- RbPd5 (space group P6/mmm): PBE net magnetization 0.00 μ_B/atom
- (001) DyNi2Ge2 surface (space group I4/mmm): PET-MAD (on structures that it relaxed, not DFT) dissociative adsorption barrier of gas-phase N2 (MLIP, on MLIP-relaxed structures) 0.69 eV, activation energy for N2* dissociation (ML potential energies and geometries) 1.30 eV
- Na3YBr6 (space group P-31c): r²SCAN+rVV10 net magnetization 0.00 μ_B/atom
- PH3 on the Zn site of Zn-doped MgO(001) at an applied strain of −3%: PBE-D3 distance from the adsorption site 2.87 Å, VL shift -0.33 eV
- silicon dimer terminated by H2N– (left) and –H (right) at a strain of −1%: PBE steric and strain contribution to the energy 0.06 eV per dimer, ionisation potential 4.02 eV
- Sr3PO4N (space group Fmm2): r²SCAN+U ΔSCF, scaled to measurement estimated position of the lowest-energy 4f–5d absorption of divalent europium 2.30 eV
- CsB4CN3 (space group Cmcm): r2SCAN volume per atom 15.2 Å^3/atom
- ZrO2: monoclinic ZrO2 with 1 Nb added, and 2 O and 1 Zr removed, in charge state +2, structure 5d61eb: PBEsol energy change from the start -0.26 eV
- MgCuAl2 (space group Cmcm), (010) surface: RPBE (remark: on (010), nearest to Al) dissociative adsorption barrier of gas-phase N2 (RPBE) 1.38 eV, DFT-RPBE N2 dissociation barrier relative to the adsorbed molecule 1.45 eV, ETS for N2 dissociation in RPBE 1.38 eV, DFT-RPBE energy of side-by-side N2 dissociation products 0.68 eV
- Er2Ni2I (space group R-3m): r2SCAN (remark: 4f moments left out) net magnetization 0.00 μ_B/atom
- Li3P (space group Fm-3m), compare: structure: PBEsol against the same structure PBEsol energy relative to the lower-energy structure in its trial report 21 meV/atom
- GaGe14VO32 (space group Cm): r²SCAN+rVV10 incompressibility 245 GPa
- zinc-doped GaSb with a dopant concentration of 10^19.05 cm⁻³, grown at 450 °C and anion share 0.4: HSE (33% exact exchange) with PBEsol spin-orbit shift acceptor depth 0.0106 eV
- TiNb3S6 (space group P6_322): LDA net magnetization 0.10 μ_B/atom
- (001) BaPd2Si surface (space group Cmcm): r2SCAN surface energy γ 0.85 J/m²
- (110) half-Heusler TiCoSb surface (space group F-43m), nonmagnetic calculation: r²SCAN+rVV10 surface energy γ 2.17 J/m²
- CaPdPtSi2 (space group I4mm): r2SCAN heat of formation -0.78 eV per atom
- ZnTiV2O8 (space group C2/m): r2SCAN mass density 3.92 g cm⁻³, E_compound − E_competing phases 24 meV/atom, cohesive energy of the solid 5.75 eV per atom
- UFe8Al4 (space group I4/mmm): r2SCAN max. atomic moment 2.74 μB, μ0M 1.02 T, unsigned degree of spin polarisation at EF 21 %
- K2SiTe3 (space group C2/m): r2SCAN mass density 3.45 g cm⁻³, E_compound − E_competing phases 18 meV/atom, cohesive energy of the solid 2.98 eV per atom
- HoRhZn (space group Pnma): r2SCAN volume per atom 18.3 Å^3/atom
- Li7Mg2Ga7O16 (space group Pc): r2SCAN hydrogenic donor binding energy 165.68 meV, aB* of a hydrogen-like donor 6.7 Å, ε_static (point-charge screening) 6.5
- rock-salt SrTe (space group Fm-3m): r²SCAN+rVV10 net magnetization 0.00 μ_B/atom
- Au2InGa2Sn (space group R3m): r²SCAN+rVV10 mass density 9.90 g cm⁻³, E_compound − E_competing phases 31 meV/atom, cohesive energy of the solid 3.48 eV per atom, total density of states (TDOS) at EF 0.33 per eV per atom